Calculated properties

Task: estimate the r²SCAN result for a Va_S-Re_Mo pair in molybdenite (molybdenum disulfide) in P6_3/mmc (2H polytype, experimental lattice constants, charge state +1).
Answer: average Bader charge of 3 S atoms 2.5 Å from the defect center -0.57 e, average Bader charge of 2 Mo atoms 2.5 Å from the defect center 1.15 e, average Bader charge of 2 S atoms 3.3 Å from the defect center (lower-valued of 2 types at that distance) -0.62 e, S Bader charge averaged over 2 atoms of the type with the higher signed value among 2 types 3.3 Å from the defect center -0.54 e, average Bader charge of 2 Mo atoms 3.4 Å from the defect center 1.26 e and average Bader charge of 3 S atoms 4.0 Å from the defect center -0.61 e

Task: estimate the r²SCAN result for a S_O-C_O pair in m-hafnium oxide (charge +2, on the O site with 3 Hf at 2.04 to 2.14 Å, atom: S with 1 C at 1.84 Å and 6 Hf at 2.41 to 3.35 Å, part of the defect).
Answer: QTAIM atomic charge of S in the ground state -0.77 e

Task: estimate the r2SCAN on r2SCAN+rVV10 geometries result for a surface S atom (bonded to 3 Zn, and to Hf of the adsorbate; 0.1 Å below the adsorbate-free surface's top heavy atom; one of 2 alike) beside intact adsorbed HfCl4 on bare zinc-blende ZnS(110) (surface concentration Γ = 0.82 nm⁻²).
Answer: atoms-in-molecules (AIM) charge on S in the ground state -0.99 e and Q_Bader of S (final state, incl. core-hole charge) -0.62 e

Q: What does r²SCAN give for migration of the S interstitial in hexagonal ruthenium in P6_3/mmc (highest-energy transition state of (001) in-plane migration, S neighboring 7 Ru)?
A: The S Bader charge is -0.42 e and the S Bader volume is 10.8 Å³.

Q: What does r²SCAN give for S bound to the Mo vacancy in cubic trimolybdenum silicide in Pm-3n (S coordinated by 6 Mo and 3 Si)?
A: The S Bader charge is -1.06 e and the S Bader volume is 15.1 Å³.

Q: What does r2SCAN on r2SCAN+rVV10 geometries give for an S atom (bonded to H and C, and to 2 Pd of the surface) of intact adsorbed EtSH on Pd(111) (clean surface) (surface concentration Γ = 0.95 nm⁻²)?
A: The atoms-in-molecules (AIM) charge on S in the ground state is 0.06 e, the Q_Bader of S (final state, incl. core-hole charge) is -0.12 e and the adsorbate Bader electron gain in the core-hole state (overstates charge transfer) is 0.77.

Task: estimate the r²SCAN result for S bound to the W vacancy in cubic tungsten mononitride in Pm-3m (3 W and 3 N around the S atom, N of the host moved out of lattice position).
Answer: S Bader charge -0.81 e and S Bader volume 17.1 Å³

Q: What does r²SCAN give for one sulfur atom introduced into the amorphous WSi2 structure (in one cell, at the highest saddle of the easiest endless path, with nearby atoms Si 2.17, W 2.36, W 2.37, Si 2.45, W 2.78 Å away) (remark: a learned potential made the glass)?
A: The net Bader charge of the sulfur atom is -1.21 e, the S partial volume (approx.) is 22.2 Å³ and the largest single-atom displacement in the host matrix (species: Si) is 1.51 Å.